C34H16 [P21/c], -1.5% biaxial strain in the (001) plane by r2SCAN+rVV10 => directional harmonic mean hole mass ⟨1/m$_h$*⟩⁻¹ 2.314 m₀, E$_{strain}$ 0.263 meV atom⁻¹, ⟨σ$_∥$⟩ (tension positive) -0.321 GPa
Fe$_2$CoPd$_9$ [P4/mmm, #123], shear strain of +4.5% between the [001] and [100] directions by PBEsol => mean distance to the closest neighbouring atom 2.636 angstrom, smallest first-neighbour distance of palladium 2.631 angstrom, d$_{max}$ from Pd to its first coordination shell 2.770 angstrom